First-principles data

Calculations on Zn2Ru2YC (space group #123) with DFT-r2SCAN yield an electrons per atom (filled shells, Y 4d) of 2.3, a band centre from the Fermi level (filled shells, Y 4d) of -2.54 eV, an electrons per atom (filled shells, Ru 4d) of 7.3, a band centre from the Fermi level (filled shells, Ru 4d) of -2.59 eV, an electrons per atom (filled shells, Zn 3d) of 9.9 and a band centre from the Fermi level (filled shells, Zn 3d) of -7.27 eV.
Calculations on AuBa2P2 (space group #12) with r²SCAN+rVV10 yield a reflectance (450 nm) of 39 %, a reflectance (550 nm) of 36 %, a reflectance (633 nm) of 37 % and a reflectance (650 nm) of 37 %.
With r²SCAN+rVV10 shifted to the HSE06 gap, we obtain for C14H15N3OS (space group #4) a refractive index at long wavelengths of 1.82, an electronic permittivity of 3.30, a refractive index at 589 nm of 1.87, a birefringence at long wavelengths of 0.305, a birefringence at 589 nm of 0.355 and a Abbe number of 20.
Calculations on ZrMnSi2 (space group Immm) with DFT-r2SCAN yield a colour CIELAB (L*) of 75, a colour CIELAB (a*) of 0.00, a colour CIELAB (b*) of 2 and a colour CIELAB (C*) of 2.